We ran r²SCAN on monoclinic CsZnF$_{4}$ in #15 and found that its largest atomic moment is 0.30 μB, its magnetisation is 0.00 T and its lead of parallel spins over the best other order is -11 meV per magnetic atom.

We ran r2SCAN+U on triclinic Sr$_{16}$V$_{12}$O$_{39}$ in #2 and found that its largest atomic moment is 1.15 μB, its magnetisation is 0.00 T and its lead of parallel spins over the best other order is -46 meV per magnetic atom.

We ran r2SCAN+U on triclinic Zn$_{15}$NiV$_{16}$O$_{48}$ in #1 (remark: the magnetic order is undecided) and found that its largest atomic moment is 1.65 μB, its magnetisation is 0.19 T and its lead of parallel spins over the best other order is -3 meV per magnetic atom.

We ran r²SCAN on CeMoO4 in C2/c and found that its largest atomic moment is 0.78 μB, its magnetisation is 0.30 T, its size of the spin polarisation at Fermi level is 100 % and its lead of parallel spins over the best other order is 6 meV per magnetic atom.

When Co4Si in P-1 is calculated with r²SCAN, the largest atomic moment is 1.76 μB, the magnetisation is 1.35 T, the size of the spin polarisation at Fermi level is 56 % and the lead of parallel spins over the best other order is 46 meV per magnetic atom.

When paramontroseite vanadium dioxide is calculated with HSE06, the largest atomic moment is 0.78 μB, the magnetisation is 0.36 T and the lead of parallel spins over the best other order is 4 meV per magnetic atom.

We ran r2SCAN+U on triclinic Sr$_{16}$GeV$_{7}$O$_{32}$ in #2 (remark: the magnetic order is undecided) and found that its largest atomic moment is 0.78 μB, its magnetisation is 0.02 T and its lead of parallel spins over the best other order is -5 meV per magnetic atom.

When tetragonal LaGdO$_{2}$ in #141 is calculated with r²SCAN, the largest atomic moment is 6.94 μB, the magnetisation is 0.00 T, the size of the spin polarisation at Fermi level is 0.00 % and the lead of parallel spins over the best other order is -30 meV per magnetic atom.

When orthorhombic Ni$_{2}$Pt$_{5}$Si in #55 is calculated with r²SCAN, the largest atomic moment is 1.02 μB, the magnetisation is 0.00 T, the size of the spin polarisation at Fermi level is 0.00 % and the lead of parallel spins over the best other order is -22 meV per magnetic atom.

We ran r²SCAN on Sc2Fe3Al in P63/mmc and found that its largest atomic moment is 2.42 μB, its magnetisation is 0.00 T, its size of the spin polarisation at Fermi level is 0.00 % and its lead of parallel spins over the best other order is -22 meV per magnetic atom.

When tetragonal V$_{5}$Si$_{4}$ in #92 is calculated with r²SCAN, the largest atomic moment is 0.94 μB, the magnetisation is 0.19 T, the size of the spin polarisation at Fermi level is 28 % and the lead of parallel spins over the best other order is 8 meV per magnetic atom.

We ran r²SCAN on eta-Ti$_{3}$Cu$_{3}$O and found that its largest atomic moment is 0.26 μB, its magnetisation is 0.19 T, its size of the spin polarisation at Fermi level is 11 % and its lead of parallel spins over the best other order is 12 meV per magnetic atom.